Simulation summary

| formula | symmetry | functional | result |
|---|---|---|---|
| TiSn2V2S6 | C2/m | r²SCAN | bare plasma frequency ω_pl 1.60 eV; root mean square (RMS) electron velocity on the Fermi surface 2.79 ×10⁵ m/s; ρλ 62.7 ×10⁻¹⁶ Ω m²; plasma frequency along the direction where it is lowest 0.70 eV; maximum plasma frequency 2.58 eV; resistivity × MFP along the best axis 27.1 ×10⁻¹⁶ Ω m² |
| elpasolite Cs₂KLuF₆ | - | HSE | calculated electronic band gap 8.50 eV |
| ScMnCoP₂ | I-4m2 | r²SCAN | resistivity–mean free path product along the worst axis 17.4 ×10⁻¹⁶ Ω m² |
| C₂₀H₄₄N₄NiO₄P₂S₄ | P-1 | r2SCAN+rVV10 | number of 2p electrons per nitrogen atom in filled states 3.8; mean energy of the filled nitrogen 2p states measured from the valence band edge -6.01 eV; number of 1s electrons per hydrogen atom in filled states 0.6; mean energy of the filled hydrogen 1s states measured from the valence band edge -5.71 eV; number of 3d electrons per nickel atom in filled states 8.7; mean energy of the filled nickel 3d states measured from the valence band edge -0.93 eV |
| Y₃Rh₉Sn₃B₂ | P-62m | r²SCAN | mean interband ε″ (800–2500 nm) 32 |
| VMnIr₆ | P4/mmm | r²SCAN | heat of formation -0.39 eV atom⁻¹ |
| Sc2ZrCu4Ge4 | Immm | r²SCAN | imaginary dielectric function ε_2 (interband only) at 0.5 eV 34; imaginary dielectric function ε_2 (interband only) at 0.75 eV 28; imaginary dielectric function ε_2 (interband only) at 1 eV 24; imaginary dielectric function ε_2 (interband only) at 1.25 eV 23; imaginary dielectric function ε_2 (interband only) at 1.5 eV 18; imaginary dielectric function ε_2 (interband only) at 2 eV 21 |
| Sc3ZrO | P4/mmm | r²SCAN | bare plasma frequency ω_pl 2.34 eV; root mean square (RMS) electron velocity on the Fermi surface 1.95 ×10⁵ m/s; ρλ 18.9 ×10⁻¹⁶ Ω m²; plasma frequency along the direction where it is lowest 2.22 eV; maximum plasma frequency 2.56 eV; resistivity × MFP along the best axis 16.7 ×10⁻¹⁶ Ω m² |